W2Ru5Ir (space group I4/mmm), neutral Ru-on-W antisite, 32-atom cell by DFT (r2SCAN) → mean outward NN displacement Δr around the defect -0.021 Å, largest atomic shift in the host crystal 0.025 Å